| crystal | symmetry | system | functional | remark | result |
|---|---|---|---|---|---|
| sinoite (disilicon dinitride oxide) | - | Co$_{Si}$, charge 0, spin 5/2, about C1 symmetry, nucleus: Co with 1 O at 1.78 Å and 3 N at 1.81 to 1.84 Å, part of the defect and with the most spin | HSE | - | net spin within the atom's Voronoi cell 3.184 electrons; s contribution to the site's PAW-sphere spin magnetisation -0.006 electrons; net p-electron spin within the atom's projector augmented-wave sphere 0.108 electrons; d-orbital spin population in the atom's PAW sphere 3.041 electrons |
| HfO2 | Pca21 | Ta on Hf's site next to Y on Hf's site, charge -1, spin 1/2, about C1 symmetry, nucleus: Hf with 7 O at 2.04 to 2.23 Å, 3.45 Å from the atom with the most spin | HSE | the electron may be partly the host's own | net spin within the atom's Voronoi cell 0.005 electrons; d-orbital spin population in the atom's PAW sphere 0.005 electrons |
| hafnon (hafnium silicate) | - | Co$_{Hf}$, charge -1, spin 2, about C2v symmetry, nucleus: Si with 4 O at 1.61 to 1.62 Å, 2.79 Å from the atom with the most spin | HSE | - | net spin within the atom's Voronoi cell 0.000 electrons; s contribution to the site's PAW-sphere spin magnetisation -0.001 electrons; net p-electron spin within the atom's projector augmented-wave sphere 0.001 electrons; d-orbital spin population in the atom's PAW sphere -0.001 electrons |
| 3C-silicon carbide | - | Mo$_{Si}$, 3C polytype, charge +1, spin 1/2, about D2d symmetry, nucleus: Si with 4 C at 1.88 to 1.89 Å, 6.18 Å from the atom with the most spin, mean of 8 alike | DD-PBE0 on HSE06 geometries | - | net spin within the atom's Voronoi cell 0.001 electrons |
| wurtzite AlN | P63mc | Co on Al's site, charge -2, spin 1, about C1 symmetry, nucleus: Co with 4 N at 2.06 to 2.14 Å, part of the defect and with the most spin | PBEsol on HSE06 geometries | - | net spin within the atom's Voronoi cell 1.833 electrons |
| diamond (carbon) | - | C$_{i}$–Al$_{C}$, charge 0, spin 1/2, about C1 symmetry, nucleus: C with 4 C at 1.42 to 1.57 Å and 1 Al at 2.24 Å, 2.2 Å from the atom with the most spin | r²SCAN on HSE06 geometries | - | net spin within the atom's Voronoi cell 0.035 electrons |
| monoclinic ZrO2 | P21/c | Cr on Zr's site, charge -1, spin 3/2, about C1 symmetry, nucleus: Cr with 6 O at 1.93 to 2.23 Å, part of the defect and with the most spin | DD-PBE0 on HSE06 geometries | - | net spin within the atom's Voronoi cell 2.879 electrons |
| cubic gallium arsenide | - | N$_{As}$–Ga$_{As}$, charge +1, spin 1/2, about C1 symmetry, nucleus: Ga with 1 N at 2.03 Å, 1 Ga at 2.46 Å and 2 As at 2.54 to 2.58 Å, 2.46 Å from the atom with the most spin | DD-PBE0 on HSE06 geometries | - | net spin within the atom's Voronoi cell 0.041 electrons |
| A-type lanthanum oxide | - | Si$_{La}$–N$_{O}$, charge +1, spin 1/2, on the O site with 6 La at a mean 2.73 Å, about Cs symmetry, nucleus: Si with 4 O at 1.65 to 1.68 Å, part of the defect, 3.62 Å from the atom with the most spin | DD-PBE0 on HSE06 geometries | this charge is never the stable one | net spin within the atom's Voronoi cell -0.001 electrons |
| ZB indium phosphide | - | V$_{In}$–Si$_{In}$, charge -1, spin 1/2, about C1 symmetry, nucleus: P with 3 In at 2.51 to 2.53 Å, 3.95 Å from the atom with the most spin | PBEsol on HSE06 geometries | - | net spin within the atom's Voronoi cell 0.048 electrons |
| HZO | Pc | Ta$_{Hf}$–Al$_{Hf}$, polar orthorhombic phase, Hf and Zr in alternate (001) planes, charge -1, spin 1/2, about C1 symmetry, nucleus: Zr with 7 O at 2.02 to 2.31 Å, 3.43 Å from the atom with the most spin | HSE | - | net spin within the atom's Voronoi cell 0.010 electrons; s contribution to the site's PAW-sphere spin magnetisation 0.002 electrons; d-orbital spin population in the atom's PAW sphere 0.008 electrons |
| diamond-cubic germanium | - | Mg$_{Ge}$, at the measured lattice, charge -1, spin 1/2, about Cs symmetry, nucleus: Ge with 3 Ge at 2.42 Å and 1 Mg at 2.57 Å, with the most spin | PBEsol on HSE06 geometries | not fully relaxed; probably depends on the cell's size; sensitive to the k-mesh | net spin within the atom's Voronoi cell 0.121 electrons |